Calculated properties

amorphous In-Zn oxide (In:Zn = 2:1), In atom (bonded to 6 O; 3.19 Å from the defect) at interstitial H (charge -1; as H on metal; nearest metals Zn at 1.7 Å, In at 1.9 Å, In at 2.7 Å, In at 3.1 Å and In at 3.2 Å) | LAK on r2SCAN geometries (remark: such values missed their lab check, which had only other elements; a learned potential made the glass; usually not the lowest form at this charge) | ¹¹⁵In quadrupolar coupling constant C_Q 188 MHz
amorphous In-Ga-O with In:Ga = 3:1, In atom (bonded to 6 O; 3.30 Å from the defect) at interstitial H (charge -1; as a hydroxyl; nearest metals Ga at 2.3 Å, In at 2.7 Å, In at 2.8 Å, In at 2.9 Å and In at 3.1 Å) | LAK on r2SCAN geometries (remark: such values missed their lab check, which had only other elements; a learned potential made the glass; metals trap two of the electrons, and in HSE06 such forms are almost never as stable as charge +1; includes a lasting rearrangement of the glass) | ¹¹⁵In quadrupolar coupling constant C_Q 232 MHz
a-InGaZnO (In:Ga:Zn = 5:1:6), In atom (bonded to 4 O and 1 H; to 5 O without the defect; 2.02 Å from the defect) at interstitial H (charge -1; as H on metal; nearest metals Zn at 1.6 Å, In at 2.0 Å, In at 3.3 Å, In at 3.3 Å and Zn at 3.4 Å) | HSE06 on r2SCAN geometries (remark: such values missed their lab check, which had only other elements; a learned potential made the glass; usually not the lowest form at this charge) | ¹¹⁵In quadrupolar coupling constant C_Q 293 MHz
amorphous In-Ga-O with In:Ga = 1:2, In atom (bonded to 5 O; 2.97 Å from the defect) at an O vacancy holding two H (charge +2; as one H on metal and a hydroxyl; the missing O was bonded to 2 In and 1 Ga; nearest metals Ga at 1.9 Å, In at 2.3 Å, In at 2.4 Å, In at 3.4 Å and Ga at 3.5 Å) | HSE06 on r2SCAN geometries (remark: such values missed their lab check, which had only other elements; a learned potential made the glass; includes a lasting rearrangement of the glass) | ¹¹⁵In quadrupolar coupling constant C_Q 303 MHz
a-InGaZnO (In:Ga:Zn = 2:3:1), In atom (bonded to 5 O and 1 H; to 6 O without the defect; 2.17 Å from the defect) at interstitial H (charge -1; as H on metal; nearest metals Zn at 1.7 Å, Ga at 2.0 Å, In at 2.2 Å, In at 2.3 Å and Zn at 2.9 Å) | HSE06 on r2SCAN geometries (remark: such values missed their lab check, which had only other elements; a learned potential made the glass; usually not the lowest form at this charge) | ¹¹⁵In quadrupolar coupling constant C_Q -291 MHz
amorphous In-Zn oxide (In:Zn = 1:1), In atom (bonded to 5 O at 2.02 to 2.23 Å), defect-free, quenched sample 6 | HSE06 on r2SCAN geometries (remark: such values missed their lab check, which had only other elements; a learned potential made the glass) | ¹¹⁵In quadrupolar coupling constant C_Q -347 MHz
amorphous In-Zn-O with In:Zn = 5:1, In atom (bonded to 5 O at 2.08 to 2.22 Å), no defects, quench #4 | r2SCAN (remark: such values missed their lab check, which had only other elements; a learned potential made the glass) | ¹¹⁵In quadrupolar coupling constant C_Q 231 MHz | η (EFG) 0.28
a-InGaZnO (In:Ga:Zn = 10:1:1), In atom (bonded to 5 O; to 6 O without the defect; 2.32 Å from the defect) at an O vacancy with one H 2.6 Å away (charge -1; as H on metal; the missing O was bonded to 3 In; the metals nearest to the vacant site are In at 1.9 Å, In at 2.2 Å, In at 2.3 Å, In at 2.9 Å and Zn at 3.2 Å) | r2SCAN (remark: such values missed their lab check, which had only other elements; a learned potential made the glass; it may ionize in a larger cell; metals trap two of the electrons, and in HSE06 such forms are almost never as stable as charge +1) | ¹¹⁵In quadrupolar coupling constant C_Q -207 MHz | η (EFG) 0.46